First-principles data

triclinic C<sub>13</sub>H<sub>11</sub>FO<sub>4</sub> [P-1] / r2SCAN+rVV10 / elastic constant C<sub>44</sub> 8.2 GPa / elastic constant C<sub>55</sub> 7.2 GPa / elastic constant C<sub>66</sub> 15.1 GPa / elastic constant C<sub>14</sub> 0.6 GPa / elastic constant C<sub>15</sub> 0.2 GPa / elastic constant C<sub>16</sub> -8.7 GPa
Li₂SrTiS₄ [I-42m] / DFT (r2SCAN) / energy above the convex hull 38 meV/atom / cohesive energy per atom 4.42 eV/atom / mass per unit volume 2.67 g/cc